First-principles data

When CH2CNH adsorbed on Ni-terminated δ-Ni2Si(100) (axes b < a < c) is calculated with optB88-vdW//rev-vdW-DF2 (remark: the same calculation in rev-vdW-DF2 missed its lab check), the adsorption energy ΔE$_{ads}$ (exothermic negative) is -1.96 eV and the energy of formation from CH$_{4}$(g), NH$_{3}$(g) and H$_{2}$(g) is 2.27 eV.
When HCOOH/β-Mo$_{2}$N(001) (clean surface) (coverage 0.69 per nm², intact) is calculated with r²SCAN+rVV10 (remark: this method missed its lab check; the surface is metastable, as it has a lower form), the adsorbate binding energy E$_{b}$ (more negative = stronger binding) is -1.96 eV.
We ran rev-vdW-DF2 on BCl3 adsorbed on bare Cu(100) (coverage 0.99 per nm², intact) (remark: the same calculation in r2SCAN+rVV10 missed its lab check) and found that its adsorbate binding energy E$_{b}$ (more negative = stronger binding) is -0.65 eV.
When NH$_{2}$ on the fluorinated (111) surface of bixbyite Y$_{2}$O$_{3}$ carrying 3.1 bridging F atoms per nm² (coverage 0.52 per nm², intact) is calculated with HSE06-D3//r²SCAN+rVV10 (remark: not checked against measurements), the adsorbate binding energy E$_{b}$ (more negative = stronger binding) is -0.79 eV.
We ran rev-vdW-DF2 on W(NtBu)2(NMe2)2 adsorbed on Ru(0001), with a quarter layer of O in hcp hollows (2×2) (coverage 0.57 per nm², intact) (remark: not checked against measurements) and found that its adsorbate binding energy E$_{b}$ (more negative = stronger binding) is -2.59 eV.
We ran RPBE-D3//r²SCAN+rVV10 on GaMe2(OiPr) adsorbed on α-cristobalite SiO2(101) with 4.9 single silanols per nm² (coverage 0.61 per nm², intact) (remark: the same calculation in r2SCAN+rVV10 missed its lab check; counts from the monomer, though the vapour can be largely dimers) and found that its adsorbate binding energy E$_{b}$ (more negative = stronger binding) is -1.13 eV.
We ran RPA@PBEsol//r²SCAN+rVV10 on OH on a TiN(111) slab whose next N layer is fully exchanged for O (coverage 1.08 per nm², intact) (remark: not checked against measurements; an idealized termination; a bond of the surface opens) and found that its adsorbate binding energy E$_{b}$ (more negative = stronger binding) is -3.38 eV.
We ran RPBE-D3//r²SCAN+rVV10 on atomic S adsorbed on clean Si(100)-p(2×2) with buckled dimers (coverage 0.85 per nm²) (remark: the same calculation in r2SCAN+rVV10 missed its lab check) and found that its adsorbate binding energy E$_{b}$ (more negative = stronger binding) is -4.55 eV.
We ran vdW-DF2 on HCl adsorbed on the clean Co(0001) surface (coverage 1.19 per nm², intact) (remark: the same calculation in r2SCAN+rVV10 missed its lab check; at best metastable, as a reacted form is lower in r2SCAN+rVV10) and found that its adsorbate binding energy E$_{b}$ (more negative = stronger binding) is -0.17 eV.
We ran r²SCAN+rVV10 on TiCl$_{4}$ adsorbed on OH-terminated amorphous InGaZnO$_{4}$ (6.9 OH nm⁻²) (coverage 0.86 per nm², intact) (remark: not checked against measurements; one small patch, and a learned potential made the glass; the surface is metastable, as it has a lower form; a bond of the surface opens) and found that its adsorbate binding energy E$_{b}$ (more negative = stronger binding) is -2.35 eV.
When atomic chlorine on the bare IrO$_{2}$(110) surface (coverage 0.83 per nm²) is calculated with vdW-DF2 (remark: the same calculation in r2SCAN+rVV10 missed its lab check; the thin slab distorts), the adsorbate binding energy E$_{b}$ (more negative = stronger binding) is -2.88 eV and the adsorption energy relative to ½ Cl$_{2}$ is -1.74 eV.
When atomic F adsorbed on Si-terminated NbSi2(10-12) is calculated with RPBE//rev-vdW-DF2 (remark: the same calculation in rev-vdW-DF2 missed its lab check), the adsorption energy ΔE$_{ads}$ (exothermic negative) is -4.64 eV and the formation energy relative to HF(g) and H$_{2}$(g) is -0.95 eV.
We ran r²SCAN+rVV10 in VASP on HCl on the (0001) face of β-Si$_{3}$N$_{4}$ with surface densities of 6.0 nm⁻² F and 6.0 nm⁻² NH (coverage 0.67 per nm², intact) (remark: not checked against measurements) and found that its adsorbate binding energy E$_{b}$ (more negative = stronger binding) is -0.27 eV.
When SiH$_{3}$(NiPr$_{2}$) on mono-Cl-terminated Ge(100)-(2×1), both dimer atoms carrying one Cl each (coverage 0.78 per nm², intact) is calculated with rev-vdW-DF2//r²SCAN+rVV10 (remark: not checked against measurements; at best metastable, as a reacted form is lower in r2SCAN+rVV10), the adsorbate binding energy E$_{b}$ (more negative = stronger binding) is -0.40 eV.
When Sn(NMe2)4 adsorbed on 4H-SiC(0001), with one H on each top Si atom (coverage 1.02 per nm², intact) is calculated with r²SCAN+rVV10 (remark: not checked against measurements), the adsorbate binding energy E$_{b}$ (more negative = stronger binding) is -0.55 eV.
When Si2H6 adsorbed on Si-terminated tetragonal MoSi2(112) precovered with 4.0 N(CH3)2 per nm² (1.24 nm² cell) is calculated with rev-vdW-DF2 (remark: this method missed its lab check on clean surfaces), the adsorption energy ΔE$_{ads}$ (exothermic negative) is -0.34 eV and the change in adsorption energy relative to the clean surface (positive = weaker binding) is 0.05 eV.
When NH$_{3}$ on the clean rutile GeO$_{2}$(110) surface (coverage 0.93 per nm², intact) is calculated with ωB97M-V//r²SCAN+rVV10 (remark: depends on the slab's thickness), the adsorbate binding energy E$_{b}$ (more negative = stronger binding) is -1.96 eV.
When C$_{2}$H$_{2}$ adsorbed on Rh(111) with an N precoverage of 4.0 nm⁻² (1.01 nm² cell) is calculated with RPBE//rev-vdW-DF2 (remark: the same calculation in rev-vdW-DF2 missed its lab check on clean surfaces), the adsorption energy ΔE$_{ads}$ (exothermic negative) is -1.83 eV and the change in adsorption energy relative to the clean surface (positive = weaker binding) is 0.26 eV.
When SiHMe3 adsorbed on fluorinated α-Al2O3(0001), with 15.3 bridging F per nm² (coverage 0.73 per nm², intact) is calculated with RPBE-D3//r²SCAN+rVV10 (remark: not checked against measurements), the adsorbate binding energy E$_{b}$ (more negative = stronger binding) is -0.30 eV.
We ran r²SCAN+rVV10//rev-vdW-DF2 on the WOF$_{3}$/W(110) adsorption system (remark: the same calculation in rev-vdW-DF2 missed its lab check) and found that its adsorption energy ΔE$_{ads}$ (exothermic negative) is -5.04 eV and its energy of formation from W(s), HF(g), H$_{2}$O(g) and H$_{2}$(g) is -4.94 eV.
We ran r²SCAN+rVV10//rev-vdW-DF2 on Al(CH2CHCH2)Cl2 adsorbed on Al/Ir-terminated IrAl(110) (remark: the same calculation in rev-vdW-DF2 missed its lab check) and found that its adsorption energy ΔE$_{ads}$ (exothermic negative) is -3.29 eV and its energy of formation from Al(s), CH$_{4}$(g), HCl(g) and H$_{2}$(g) is -1.75 eV.
We ran HSE06-D3//r²SCAN+rVV10 on CF$_{2}$/hydroxylated β-Ga$_{2}$O$_{3}$(010) with terminal and bridging OH coverages of 5.8 and 5.8 nm⁻² respectively (coverage 0.73 per nm², intact) (remark: not checked against measurements; at best metastable, as a reacted form is lower in r2SCAN+rVV10; a bond of the surface opens) and found that its adsorbate binding energy E$_{b}$ (more negative = stronger binding) is -1.68 eV.
We ran optB88-vdW//rev-vdW-DF2 on Al(dmap)(CH3)2 adsorbed on Al-terminated θ-CuAl2(001) precovered with 10.9 O per nm² (1.83 nm² cell, dmap: 1-dimethylamino-2-propoxide) (remark: the same calculation in rev-vdW-DF2 missed its lab check on clean surfaces; the surface itself rearranges; the layer rearranges into a lower form than its reference) and found that its adsorption energy ΔE$_{ads}$ (exothermic negative) is -3.24 eV and its change in adsorption energy relative to the clean surface (positive = weaker binding) is -1.46 eV.
We ran r²SCAN+rVV10 on H$_{2}$S on GaN(0001) terminated by a 3:1 mix of OH and H$_{2}$O on the top Ga atoms (coverage 0.95 per nm², intact) (remark: not checked against measurements; the slab has an unscreened polarization field; the surface is metastable, as it has a lower form) and found that its adsorbate binding energy E$_{b}$ (more negative = stronger binding) is -0.38 eV.
When B$_{2}$H$_{6}$ adsorbed on hydroxylated m-ZrO$_{2}$(-111), 4.5 bridging OH nm⁻² (coverage 0.75 per nm², intact) is calculated with RPBE-D3//r²SCAN+rVV10 (remark: not checked against measurements; at best metastable, as a reacted form is lower in r2SCAN+rVV10), the adsorbate binding energy E$_{b}$ (more negative = stronger binding) is -0.49 eV.
We ran r²SCAN+rVV10 on WF6 adsorbed on bare NiAl(110) (coverage 1.08 per nm², intact) (remark: this method missed its lab check; partly dissociated, with a bond stretched by over 18%; at best metastable, as a reacted form is lower in r2SCAN+rVV10) and found that its adsorbate binding energy E$_{b}$ (more negative = stronger binding) is -1.78 eV.
We ran HSE06-D3//r²SCAN+rVV10 on Br-adsorbed freestanding monolayer MoS$_{2}$ (coverage 0.72 per nm²) (remark: not checked against measurements) and found that its adsorbate binding energy E$_{b}$ (more negative = stronger binding) is -0.73 eV and its adsorption energy relative to ½ Br$_{2}$ is 0.43 eV.
When the NO/AlN(10-10) adsorption system with a bare substrate (coverage 1.08 per nm², intact) is calculated with r²SCAN+rVV10 (remark: not checked against measurements), the adsorbate binding energy E$_{b}$ (more negative = stronger binding) is -1.62 eV.
We ran r²SCAN+rVV10//rev-vdW-DF2 on Al(acac)I2 fragment (acac = acetylacetonate) on the Al/Sc-terminated Al$_{3}$Sc(111) surface (acac: acetylacetonate) (remark: the same calculation in rev-vdW-DF2 missed its lab check) and found that its adsorption energy ΔE$_{ads}$ (exothermic negative) is -2.29 eV and its formation energy w.r.t. Al(s) + CH$_{4}$(g) + H$_{2}$O(g) + HI(g) + H$_{2}$(g) is -0.43 eV.
When GaCl$_{3}$ adsorbed on the clean Ir(111) surface (coverage 0.98 per nm², intact) is calculated with r²SCAN+rVV10 (remark: this method missed its lab check; counts from the monomer, though the vapour can be largely dimers; at best metastable, as a reacted form is lower in r2SCAN+rVV10), the adsorbate binding energy E$_{b}$ (more negative = stronger binding) is -2.53 eV.
We ran RPBE-D3//r²SCAN+rVV10 on MoO2Cl2 adsorbed on bare rutile TiO2(110) (coverage 0.87 per nm², intact) (remark: not checked against measurements; depends on the slab's thickness; at best metastable, as a reacted form is lower in r2SCAN+rVV10) and found that its adsorbate binding energy E$_{b}$ (more negative = stronger binding) is -1.32 eV.
When AlMe2(OiPr) adsorbed on bare Ni(111) (coverage 1.20 per nm², intact) is calculated with vdW-DF2 (remark: the same calculation in r2SCAN+rVV10 missed its lab check; counts from the monomer, though the vapour can be largely dimers; at best metastable, as a reacted form is lower in r2SCAN+rVV10), the adsorbate binding energy E$_{b}$ (more negative = stronger binding) is -0.64 eV.